DFT results

When Nb2Ti2BaO6 in I4/mmm (temperature: 300) is calculated with Boltzmann equation in r2SCAN, the mean phonon Γ/ω (r2SCAN, 300 K) is 1.7 % and the Wigner coherence term as a fraction of the total lattice thermal conductivity at 300 K (r2SCAN, Boltzmann transport) is 5.56 %.
When lanarkite (Pb2O5S) is calculated with Boltzmann equation in r2SCAN, the mean phonon Γ/ω (r2SCAN, 300 K) is 23.3 %.
We ran Boltzmann equation in r2SCAN on SnAg2BaSe4 in Ama2 and found that its mean phonon Γ/ω (r2SCAN, 300 K) is 15.2 %.
When Tl2Te3 in C2/c is calculated with Boltzmann equation in r2SCAN, the mean phonon Γ/ω (r2SCAN, 300 K) is 17.7 %.
When W2BaO6 in Cmcm (temperature: 300) is calculated with Boltzmann equation in r2SCAN, the mean phonon Γ/ω (r2SCAN, 300 K) is 1.1 % and the Wigner coherence term as a fraction of the total lattice thermal conductivity at 300 K (r2SCAN, Boltzmann transport) is 2.73 %.
When SnIn2Se in I-42d is calculated with Boltzmann equation in r2SCAN, the mean phonon Γ/ω (r2SCAN, 300 K) is 2.0 %.
We ran Boltzmann equation in r2SCAN on WCe6O12 in R-3 (temperature: 300) and found that its mean phonon Γ/ω (r2SCAN, 300 K) is 3.4 % and its Wigner coherence term as a fraction of the total lattice thermal conductivity at 300 K (r2SCAN, Boltzmann transport) is 12.29 %.
We ran Boltzmann equation in r2SCAN on Sc2MnO4 in Fd-3m and found that its mean phonon Γ/ω (r2SCAN, 300 K) is 1.4 %.